The (001) surface of beta-BiFeO3 (space group Pnma) (5.4 Å film) was studied in r²SCAN (remark: not the ground state), where its surface energy γ equals 0.40 J m-2. Within HSE06, the (100) facet of Pb3Sn2S4Se (space group I4mm) (6.2 Å thin film) is found to have a surface energy γ of 0.37 J m-2. The (100) facet of BaCu2Sb2 (space group P4/nmm) (9.3 Å thin film) was studied in HISS (remark: doubtful: it includes the strain energy of another functional's geometry), where its surface energy γ equals 0.69 J m-2. Within MACE-MPA-0 (machine-learned potential), the (100) facet of Pd4Cu3In2 (space group C2/m) (8.0 Å thin film) is found to have a surface energy γ of 1.21 J m-2. Within SevenNet-0 (machine-learned potential), the (010) facet of AgCo2NiF8 (space group Cmmm) (10.2 Å thin film) (remark: not the ground state) is found to have a surface energy γ of 0.28 J m-2. Within EAM (force field), the (110) facet of NiAu2 (space group I4/mmm) (4.0 Å thin film) is found to have a surface energy γ of 1.21 J m-2. Within LDA, the (11-20) surface of CaBi2O6 (space group P-31m) (11.1 Å film) (remark: doubtful: it includes the strain energy of another functional's geometry) is found to have a surface energy γ of 1.26 J m-2. The (010) surface of La8Ag2Al (space group C2/m) (7.7 Å film) was studied in r²SCAN (remark: doubtful: the cells may differ in a second way, such as a distortion that only some of them made, so their differences needn't come from the stated change), where its surface energy γ equals 0.84 J m-2. The (110) facet of magnesium germanium nitride (space group I-42d) (8.3 Å thin film) was studied in HSE06, where its surface energy γ equals 1.91 J m-2. Within HSE06, the (100) facet of Ga3NAsSb (space group Imm2) (7.5 Å thin film) (remark: doubtful: it includes the strain energy of another functional's geometry) is found to have a surface energy γ of 0.32 J m-2. The (11-20) surface of BaCaNi4Ge2 (space group P-6m2) (6.1 Å film) was studied in PBEsol, where its surface energy γ equals 1.25 J m-2. The (001) surface of Ba2Ag2S2Se (space group C2/m) (17.8 Å film) was studied in PBEsol, where its surface energy γ equals 0.32 J m-2. Within r²SCAN, the (100) facet of BaNiAuP (space group P4/nmm) (7.7 Å thin film) is found to have a surface energy γ of 0.80 J m-2. Within r²SCAN, the (110) facet of Sn2HgS3 (space group I4/mmm) (11.5 Å thin film) is found to have a surface energy γ of 0.00 J m-2. Within r²SCAN, the (100) facet of IrNiSi (space group P4/nmm) (12.2 Å thin film) is found to have a surface energy γ of 2.23 J m-2. The (110) surface of V4Rh5 (space group I4/mmm) (11.3 Å film) was studied in LDA (remark: doubtful: it includes the strain energy of another functional's geometry), where its surface energy γ equals 3.44 J m-2. Within HSE06, the (0001) facet of Ir4Ni (space group R-3m) (10.7 Å thin film) (remark: doubtful: it includes the strain energy of another functional's geometry) is found to have a surface energy γ of 2.75 J m-2. Within HISS, the (100) surface of YCu4Zn2 (space group I4/mmm) (9.5 Å film) (remark: doubtful: it includes the strain energy of another functional's geometry) is found to have a surface energy γ of 1.39 J m-2. The (10-11) facet of Li4CaSb2 (space group R-3m) (7.9 Å thin film) was studied in PBEsol+D3(BJ) (remark: doubtful: it includes the strain energy of another functional's geometry), where its surface energy γ equals 0.90 J m-2. Within MS-PBEl, the (100) surface of RbSr2BiO5 (space group Immm) (8.5 Å film) (remark: doubtful: it includes the strain energy of another functional's geometry) is found to have a surface energy γ of 0.55 J m-2. The (100) facet of CoPt2Cu4 (space group Immm) (6.7 Å thin film) was studied in r²SCAN, where its surface energy γ equals 1.94 J m-2. Within PBEsol, the (101) facet of Li6S2Se (space group I4/mmm) (4.0 Å thin film) is found to have a surface energy γ of 0.47 J m-2. Within TM, the (11-20) surface of SrPdP (space group P63/mmc) (4.1 Å film) (remark: doubtful: it includes the strain energy of another functional's geometry) is found to have a surface energy γ of 1.17 J m-2. Within PET-MAD-S 1.6 (machine-learned potential), the (110) facet of InGaSb2 (space group Pmc21) (11.6 Å thin film) is found to have a surface energy γ of 0.41 J m-2.